Calculated properties

PBEsol on r²SCAN geometries gives gallium impurity atoms dissolved in iridium monosilicide (IrSi) (Pnma) (element-rich limits at μi = μi(pure element) or where a vacancy formation energy reaches zero, other compounds neglected) (remark: the same calculation in r2SCAN missed its lab check) an activation energy for Si-vacancy-mediated diffusion at equilibrium under Ir-rich conditions, referenced to the most stable site of 3.23 eV and an activation energy for Si-vacancy-mediated diffusion at equilibrium under Si-rich conditions, referenced to the most stable site of 5.79 eV.